Computed values

ScNb₂Si (space group P4/mmm, #123), on the lattice of ScNb2Al / HISS (remark: doubtful) / mean Fermi velocity ⟨v_F⟩: 3.691 10⁵ m/s
KCuO (space group I4/mmm), +3% biaxial strain in the (001) plane, other dimensions held / DFT-r2SCAN / strain energy E_s: 9.226 meV atom⁻¹ / average in-plane normal stress (+ tensile, − compressive): 2.323 GPa